At the optB88-vdW//rev-vdW-DF2 level, the dissociation of adsorbed CH3CH into adsorbed CH3C and H on Ru(0001) (remark: the same calculation in rev-vdW-DF2 missed its lab check) shows a forward activation barrier from the adsorbed reactant of 0.03 eV.
At the r²SCAN+rVV10//rev-vdW-DF2 level, the dissociation of adsorbed HCOOH into adsorbed HCOO and H on Mo(110) (remark: the same calculation in rev-vdW-DF2 missed its lab check) shows a forward activation barrier from the adsorbed reactant of 0.62 eV and an ETS relative to the gas-phase reactant of -1.32 eV.